PET-OMAD-S (machine-learned potential) run on In5Sb4Bi (No. 119) finished: lowest optical phonon at the zone centre (negative if imaginary) = 30.68 cm⁻¹
GGA-PBE run on LaSi2NbO8 (No. 119) finished: lowest optical phonon at the zone centre (negative if imaginary) = 95.78 cm⁻¹, mean electronic relative permittivity = 4.626, long-wavelength refractive index (mean over directions) = 2.151, birefringence (extraordinary less ordinary index) = 0.094
GGA-PBEsol run on Al2AsSb (No. 115) finished: lowest optical phonon at the zone centre (negative if imaginary) = 73.97 cm⁻¹
GGA-PBEsol run on SnHfZn2O6 (No. 146), at 8 GPa finished: lowest optical phonon at the zone centre (negative if imaginary) = 104.5 cm⁻¹, mean electronic relative permittivity = 4.600, long-wavelength refractive index (mean over directions) = 2.145, birefringence (extraordinary less ordinary index) = -0.045